First-principles data

Within HSEsol, hexagonal V2AlN (space group P63/mmc) is found to have a D(E) averaged from about 0.2 eV below to about 0.2 eV above EF of 0.439 states/eV per atom.

Within HISS, a (110) slab of tetragonal Sc5Au4In (space group P4/mmm) (9.5 Å thick) is found to have a D(E) averaged from about 0.2 eV below to about 0.2 eV above EF of 0.572 states/eV per atom.

monoclinic AlBiS2 (space group P2/c) was studied in HSE, where its D(E) averaged from about 0.2 eV below to about 0.2 eV above EF equals 0.087 states/eV per atom.

Within r²SCAN, a slab cut parallel to the (110) plane of TiTe4 (thickness ≈ 14 Å) is found to have a D(E) averaged from about 0.2 eV below to about 0.2 eV above EF of 0.284 states/eV per atom.

A slab cut parallel to the (10-10) plane of SrMgAg2Ga2 (thickness of about 12 Å, with substitution of the outermost Ag by Hg) was studied in r²SCAN (remark: doubtful), where its D(E) averaged from about 0.2 eV below to about 0.2 eV above EF equals 0.334 states/eV per atom.

A (110) slab of orthorhombic CaPd2Sb (space group Pnma) (7.8 Å thick) was studied in r2SCAN+SOC, where its D(E) averaged from about 0.2 eV below to about 0.2 eV above EF equals 0.550 states/eV per atom.

Within r²SCAN, the (10-10) surface of MgYAl4 (space group P-3m1) (9.5 Å film) is found to have a D(E) averaged from about 0.2 eV below to about 0.2 eV above EF of 0.523 states/eV per atom.

Within r²SCAN, a (10-10) slab of hexagonal LuCuAl (space group P-62m) (18.1 Å thick) (remark: doubtful) is found to have a D(E) averaged from about 0.2 eV below to about 0.2 eV above EF of 0.503 states/eV per atom.

A (100) slab of orthorhombic Ca3Ag2Zn (space group Cmmm) (7.7 Å thick) was studied in rev-vdW-DF2, where its D(E) averaged from about 0.2 eV below to about 0.2 eV above EF equals 0.898 states/eV per atom.

Within HSE, monoclinic Sr2AuCu (space group P21/m) is found to have a D(E) averaged from about 0.2 eV below to about 0.2 eV above EF of 0.481 states/eV per atom.

A (110) slab of tetragonal La2O (space group P4/mmm) (5.1 Å thick) was studied in GGA-PBEsol, where its D(E) averaged from about 0.2 eV below to about 0.2 eV above EF equals 0.926 states/eV per atom.

Within r2SCAN+rVV10, rhombohedral CaCoNi2Ga4 (space group R-3m) is found to have a D(E) averaged from about 0.2 eV below to about 0.2 eV above EF of 0.500 states/eV per atom.

Within GGA-PBEsol, a (110) slab of tetragonal Hf4MnFe3 (space group P4/mmm) (4.4 Å thick) is found to have a D(E) averaged from about 0.2 eV below to about 0.2 eV above EF of 1.367 states/eV per atom, a spin polarisation near the Fermi level of -47.71 % and a max. atomic spin moment ms of 2.306 μB.

A (11-20) slab of hexagonal MgZnGa (space group P-6m2) (13.0 Å thick) was studied in HSE, where its D(E) averaged from about 0.2 eV below to about 0.2 eV above EF equals 0.321 states/eV per atom.

Within HSE, a (100) slab of tetragonal HfZn8 (space group I4/mmm) (8.3 Å thick) is found to have a D(E) averaged from about 0.2 eV below to about 0.2 eV above EF of 0.308 states/eV per atom.

Within GGA-PBEsol, a (101) slab of tetragonal NiAu4Cu5 (space group P4/mmm) (11.0 Å thick) (remark: doubtful) is found to have a D(E) averaged from about 0.2 eV below to about 0.2 eV above EF of 0.527 states/eV per atom.

Within r²SCAN, the (110) surface of rutile MoO2 (space group P42/mnm) (3.5 Å film) is found to have a D(E) averaged from about 0.2 eV below to about 0.2 eV above EF of 0.769 states/eV per atom.

Within GGA-PBEsol, a two-dimensional crystal of rhombohedral NbS2 (space group R3m) (2 monolayers) is found to have a D(E) averaged from about 0.2 eV below to about 0.2 eV above EF of 0.625 states/eV per atom.

Within GGA-PBEsol, a (010) slab of monoclinic La3Pt2Ge4 (space group C2/m) (6.5 Å thick) is found to have a D(E) averaged from about 0.2 eV below to about 0.2 eV above EF of 0.642 states/eV per atom.

trigonal Hf2VN3 (space group P-3m1) was studied in r2SCAN-L (remark: doubtful), where its D(E) averaged from about 0.2 eV below to about 0.2 eV above EF equals 0.500 states/eV per atom.

Within GGA-PBEsol, orthorhombic NbW2Mo (space group Immm) is found to have a D(E) averaged from about 0.2 eV below to about 0.2 eV above EF of 0.429 states/eV per atom, a mean Fermi velocity ⟨vF⟩ of 7.652 10⁵ m/s, a VRH shear modulus G of 124.3 GPa, an isotropic Young's modulus in the Voigt–Reuss–Hill (VRH) scheme of 324.3 GPa, a Hill-averaged Poisson ratio of 0.305 and a longitudinal sound velocity vl (polycrystalline) of 5.532 km s⁻¹.

tetragonal FeCo4Al3 (space group P4/mmm) was studied in DFT-LDA, where its D(E) averaged from about 0.2 eV below to about 0.2 eV above EF equals 0.534 states/eV per atom, its spin polarisation near the Fermi level equals 0.89 % and its max. atomic spin moment ms equals 2.779 μB.

A (110) slab of tetragonal Nb2MoNi (space group P4/mmm) (6.8 Å thick) was studied in GGA-PBEsol, where its D(E) averaged from about 0.2 eV below to about 0.2 eV above EF equals 1.005 states/eV per atom.

A (0001) slab of hexagonal Mg2PdAl (space group P63/mmc) (17.2 Å thick) was studied in mBEEF, where its D(E) averaged from about 0.2 eV below to about 0.2 eV above EF equals 0.302 states/eV per atom.

Within GGA-PBEsol, the (11-20) surface of La3Bi2S (space group P-3m1) (8.9 Å film) is found to have a D(E) averaged from about 0.2 eV below to about 0.2 eV above EF of 0.398 states/eV per atom.

Within vdW-DF3-opt2, a slab cut parallel to the (110) plane of Sc2HfGa (approximately 9 Å thick, indexed in the ordered unit cell, with Al on the outermost Ga sites) is found to have a D(E) averaged from about 0.2 eV below to about 0.2 eV above EF of 1.344 states/eV per atom.

Within HSE, a (100) slab of tetragonal ScFeGe (space group I4/mmm) (7.8 Å thick) is found to have a D(E) averaged from about 0.2 eV below to about 0.2 eV above EF of 0.357 states/eV per atom, a spin polarisation near the Fermi level of -10.30 % and a max. atomic spin moment ms of 2.890 μB.

hexagonal ZrCuSn (space group P63mc) was studied in SOGGA, where its D(E) averaged from about 0.2 eV below to about 0.2 eV above EF equals 0.459 states/eV per atom.

A (110) slab of tetragonal IrAu8 (space group I4/mmm) (6.1 Å thick) was studied in r2SCAN+SOC, where its D(E) averaged from about 0.2 eV below to about 0.2 eV above EF equals 0.583 states/eV per atom.

The (110) surface of ZrPt5Zn4 (space group P4/mmm) (8.2 Å film) was studied in vdW-DF3-opt2, where its D(E) averaged from about 0.2 eV below to about 0.2 eV above EF equals 0.521 states/eV per atom.

The (010) surface of WRh5 (space group Amm2) (8.2 Å film) was studied in mBEEF, where its D(E) averaged from about 0.2 eV below to about 0.2 eV above EF equals 1.179 states/eV per atom.

Within HISS, orthorhombic CoCuInBi (space group Pmc21) is found to have a D(E) averaged from about 0.2 eV below to about 0.2 eV above EF of 0.406 states/eV per atom.